Calculated properties

| crystal | case | theory | remark | Ru 3d5/2 BE (vs. EF, one-point calibration to experiment) [eV] | Ru 3d5/2 binding energy shift relative to the substrate peak [eV] |
|---|---|---|---|---|---|
| adsorbate-free Ru (0001) facet | surface Ru atom (bonded to 9 Ru, and to C and Hf of the adsorbate; 0.1 Å above the adsorbate-free surface's top heavy atom; one of 2 alike) beside intact adsorbed HfCp2Me2, adsorption density 0.99 nm⁻² | RPBE ΔSCF on r²SCAN+rVV10 geometries | its lab check passed, but had no case like this; partly dissociated, with a bond stretched by over 18% | 279.71 | -0.29 |